{"formula": "Ti substituting for Al at the Σ5 (310)[001] symmetric tilt grain boundary in L12 Al3Sc", "case": "1.89 solute atoms per nm²", "xc": "r2SCAN", "remark": "the functionals differ on the solute's moment", "magnetic moment of the Ti solute [μB]": 0.55}
{"formula": "Σ5 (310)[001] symmetric tilt GB in CsCl-type NiAl with Ti on Ni sites", "case": "boundary loaded with 1.29 solute atoms per nm²", "xc": "PBEsol", "remark": "the functionals differ on the solute's moment", "magnetic moment of the Ti solute [μB]": 0.00}